[hybrid DFT (HSE06)] baddeleyite-type HfO2, aluminum incorporated on the hafnium sublattice adjacent to a missing oxygen atom, charge +2, spin 1/2, on the O site with 3 Hf at a mean 2.08 Å, about C1 symmetry, nucleus: O with 1 Al at 1.86 Å and 1 Hf at 2.13 Å, with the most spin: oxygen-17 hyperfine interaction tensor eigenvalue closest to zero = 69.3 MHz, ¹⁷O principal hyperfine coupling constant (middle by magnitude) = 72.6 MHz, principal component of A(¹⁷O) with the largest absolute value = -302 MHz, A_iso^core(¹⁷O) = 107 MHz
[hybrid DFT (HSE06)] theta-Al2O3 [C2/m], missing aluminum atom, charge 0, spin 3/2, on the Al site with 4 O at a mean 1.77 Å, about C2 symmetry, nucleus: O with 2 Al at 1.90 Å, with the most spin, mean of 2 alike (remark: the ground state is unsure): oxygen-17 hyperfine interaction tensor eigenvalue closest to zero = 28.7 MHz, ¹⁷O principal hyperfine coupling constant (middle by magnitude) = 29.1 MHz, principal component of A(¹⁷O) with the largest absolute value = -105 MHz, A_iso^core(¹⁷O) = 37.3 MHz
[hybrid DFT (HSE06)] bixbyite In2O3 [Ia-3], nitrogen incorporated on the oxygen sublattice adjacent to an interstitial hydrogen atom, charge +1, spin 1/2, about C1 symmetry, nucleus: O with 4 In at 2.15 to 2.23 Å, 2.82 Å from the atom with the most spin (remark: this charge is never the stable one): oxygen-17 hyperfine interaction tensor eigenvalue closest to zero = -4.90 MHz, ¹⁷O principal hyperfine coupling constant (middle by magnitude) = -5.25 MHz, principal component of A(¹⁷O) with the largest absolute value = -27.8 MHz, A_iso^core(¹⁷O) = 6.22 MHz
[hybrid DFT (HSE06)] alpha-quartz SiO2 [P3221], interstitial O, charge -1, spin 1/2, about C1 symmetry, nucleus: O with 2 Si at 1.69 to 1.80 Å, part of the defect, 1.98 Å from the atom with the most spin: oxygen-17 hyperfine interaction tensor eigenvalue closest to zero = 63.9 MHz, ¹⁷O principal hyperfine coupling constant (middle by magnitude) = 64.3 MHz, principal component of A(¹⁷O) with the largest absolute value = -178 MHz, A_iso^core(¹⁷O) = 69.0 MHz
[hybrid DFT (HSE06)] monoclinic ZrO2 [P21/c], carbon incorporated on the oxygen sublattice adjacent to a missing oxygen atom, charge -1, spin 1/2, on the O site with 4 Zr at a mean 2.21 Å and the O site with 3 Zr at a mean 2.09 Å, about C1 symmetry, nucleus: O with 3 Zr at 2.05 to 2.16 Å, 3.6 Å from the atom with the most spin: oxygen-17 hyperfine interaction tensor eigenvalue closest to zero = -6.28 MHz, ¹⁷O principal hyperfine coupling constant (middle by magnitude) = -6.39 MHz, principal component of A(¹⁷O) with the largest absolute value = -13.3 MHz, A_iso^core(¹⁷O) = 1.63 MHz
[hybrid DFT (HSE06)] MgO, missing magnesium atom adjacent to an interstitial hydrogen atom, charge +1, spin 1, about Cs symmetry, nucleus: O with 5 Mg at 2.12 to 2.24 Å, with the most spin (remark: HSE06, which gave the structure, may spread the hole too far): oxygen-17 hyperfine interaction tensor eigenvalue closest to zero = 33.2 MHz, ¹⁷O principal hyperfine coupling constant (middle by magnitude) = 34.7 MHz, principal component of A(¹⁷O) with the largest absolute value = -135 MHz, A_iso^core(¹⁷O) = 47.9 MHz
[hybrid DFT (HSE06)] cubic Y2O3, missing yttrium atom, charge -2, spin 1/2, on the Y site with 6 O at a mean 2.28 Å, about C1 symmetry, nucleus: O with 4 Y at 2.27 to 2.37 Å, 2.76 Å from the atom with the most spin (remark: this charge is never the stable one): oxygen-17 hyperfine interaction tensor eigenvalue closest to zero = 1.27 MHz, ¹⁷O principal hyperfine coupling constant (middle by magnitude) = 1.32 MHz, principal component of A(¹⁷O) with the largest absolute value = -20.8 MHz, A_iso^core(¹⁷O) = 6.11 MHz
[hybrid DFT (HSE06)] ZnO, nitrogen incorporated on the oxygen sublattice adjacent to a missing zinc atom, charge +1, spin 1, about C1 symmetry, nucleus: O with 4 Zn at 1.94 to 1.98 Å, 3.34 Å from the atom with the most spin: oxygen-17 hyperfine interaction tensor eigenvalue closest to zero = -2.32 MHz, ¹⁷O principal hyperfine coupling constant (middle by magnitude) = -2.41 MHz, principal component of A(¹⁷O) with the largest absolute value = -6.32 MHz, A_iso^core(¹⁷O) = 0.93 MHz
[hybrid DFT (HSE06)] beta-Ga2O3, tungsten incorporated on the gallium sublattice, charge +2, spin 1/2, on the Ga site with 6 O at a mean 2.00 Å, about Cs symmetry, nucleus: O with 2 Ga at 1.89 to 2.04 Å and 1 W at 1.93 Å, 1.93 Å from the atom with the most spin, mean of 2 alike: oxygen-17 hyperfine interaction tensor eigenvalue closest to zero = 9.04 MHz, ¹⁷O principal hyperfine coupling constant (middle by magnitude) = -10.9 MHz, principal component of A(¹⁷O) with the largest absolute value = 12.6 MHz, A_iso^core(¹⁷O) = 2.12 MHz
[hybrid DFT (HSE06)] hafnon (HfSiO4), missing oxygen atom adjacent to a missing silicon atom, charge -1, spin 1/2, about C1 symmetry, nucleus: O with 2 Hf at 2.05 to 2.13 Å and 1 O at 2.22 Å, with the most spin (remark: this charge is never the stable one): oxygen-17 hyperfine interaction tensor eigenvalue closest to zero = 66.5 MHz, ¹⁷O principal hyperfine coupling constant (middle by magnitude) = 68.4 MHz, principal component of A(¹⁷O) with the largest absolute value = -322 MHz, A_iso^core(¹⁷O) = 111 MHz
[hybrid DFT (HSE06)] InGaZnO4 [P2/m], silicon incorporated on the gallium sublattice adjacent to a missing zinc atom, Ga and Zn ordered in rows, charge 0, spin 1/2, about C1 symmetry, nucleus: O with 1 Ga at 1.89 Å and 1 Zn at 1.99 Å, with the most spin (remark: this charge is never the stable one): oxygen-17 hyperfine interaction tensor eigenvalue closest to zero = 79.3 MHz, ¹⁷O principal hyperfine coupling constant (middle by magnitude) = 80.5 MHz, principal component of A(¹⁷O) with the largest absolute value = -302 MHz, A_iso^core(¹⁷O) = 109 MHz